Calculated properties

- LiSrSb (Pnma), at 600 K: r2SCAN+rVV10 frequency below which phonons contribute 50% of κL in 100 nm grains 58 cm⁻¹, frequency below which phonons contribute 90% of κL in 100 nm grains 98 cm⁻¹